compound & space group & system & theory & remark & result \\
\hline
WIr & P4/mmm & (110) surface, 11.7 Å film & hybrid DFT (HSE06) & - & WF 4.77 eV \\
D019 Ti3In & P6_3/mmc, #194 & titanium-site germanium (GeTi), substitution level 1/18 & MACE-MPA-0 (machine-learned potential) & - & substitution energy -0.47 eV \\
Nb5Ru & P4/mmm & neutral Nb vacancy (site 3 of 3), 24-atom cell, Nb-rich & DFT (PBEsol) & - & defect formation energy 3.24 eV \\
Co2AlSi & - & slab cut parallel to the (110) plane, ≈8-Å-thick layer with the outermost Al substituted by In, indices in the ordered crystal's lattice basis & DFT (r2SCAN) & - & net spin moment 0.28 μB per atom \\
LaAgPb (11-20) & P6_3mc, #186 & 4.9 Å thick & HISS+SOC & - & IP 3.93 eV \\
Y2GeSb (001) & Cmcm, #63 & 6.1 Å thick & DFT-LDA & doubtful: it includes the strain energy of another functional's geometry & surface energy 1.34 J/m^2 \\
RuAsTe (001) & P2_1/c, #14 & 11.7 Å thick & DFT (PBEsol) & - & surface energy 1.22 J/m^2 \\
ScAl5N6 & P3m1, #156 & neutral interstitial nitrogen (N(i)), 48 atoms per supercell & DFT (r2SCAN) & - & net μ_spin per cell 1 μ_B; largest local spin magnetic moment μ_spin 0.288 μ_B \\